Computed values

According to rev-vdW-DF2, CH3CH(CH3)CH3 adsorbed on Al/Cu-terminated θ-CuAl2(101) (remark: this method missed its lab check on binding energies) has a harmonic free energy of adsorption at 10 Pa (200 °C) of 0.74 eV, a harmonic free energy of adsorption at 10 Pa (300 °C) of 0.96 eV and a harmonic free energy of adsorption at 10 Pa (400 °C) of 1.17 eV.